Within PBE, the rhenium molybdenum oxide ReMoO6 (P4/mmm, No. 123) (remark: doubtful: it includes the strain energy of another functional's geometry) is found to have a total energy with respect to the P4212-ordered phase of -6.678 meV per atom.